First-principles data

Q: What does DFT-PBEsol give for In2SiGeO6 (P31m)?
A: The longitudinal wave velocity of the polycrystalline aggregate is 5.950 km s⁻¹, the S-wave velocity of the polycrystalline material is 3.109 km s⁻¹ and the Debye temperature Θ_D from the average sound velocity is 428.2 K.

Task: estimate the DFT-r2SCAN result for monoclinic AgAlSe2O8 (C2/m) (remark: doubtful: two programs disagree under PBEsol).
Answer: calculated energy gap 2.4 eV

Q: What does DFT-r2SCAN give for CdBeSSe (P3m1)?
A: The calculated energy gap is 1.3 eV.

Q: What does DFT-HSE06 give for orthorhombic ordered Si0.5Sn0.5 (Fmmm) (+1.6% biaxial strain in the (010) plane, other dimensions held)?
A: The calculated energy gap is 0.0 eV.